Calculated properties

gaseous Sn(Me-amd)2, Me-amd: N,N'-dimethylacetamidinato by PBE0-D3(BJ) -> molecular dipole 2.55 D, HOMO energy, E_HOMO -5.51 eV, calculated E_gap (HOMO-LUMO) 5.20 eV, zero point energy 685.3 kJ mol⁻¹, S°_298 592 J/(mol K), harmonic frequency of the strongest IR band 1623 1/cm
gaseous Mo(SiH2Cl)Cl3 by ωB97X-D3(BJ) -> μ_tot 1.39 D
gaseous MoO(OSiH2OSiH2Cl)Cl3 by ωB97X-D3(BJ) -> μ_tot 3.30 D
gaseous HfCl4(OMe2) by PBE0-D3(BJ) -> molecular dipole 5.66 D, HOMO energy, E_HOMO -8.78 eV, calculated E_gap (HOMO-LUMO) 7.03 eV, zero point energy 229.3 kJ mol⁻¹, S°_298 484 J/(mol K), harmonic frequency of the strongest IR band 371 1/cm